DFT (r2SCAN) predicts that AuSi4P2 (C2/m, monoclinic) has a mean distance from the Si site to its first shell of neighbours of 2.468 Å.